Simulation summary

ScHf (P-6m2)
functional: r²SCAN
volume: 23 Å³/atom

AgZnInTe3 (I-42d)
functional: r2SCAN+rVV10
net magnetic moment: 0.0 μB/atom

Y3Mg3N (Fd-3m)
functional: r²SCAN
density: 3.73 g/cm³
energy above competing phases: 61 meV/atom
cohesive energy: 3.76 eV/atom
states at Fermi level: 0.49 per eV per atom

Pt5Ge (C2/m), interstitial fluorine (F_{i})
functional: DFT-LDA
change of the cell's net moment with one F atom added: 0.00 μB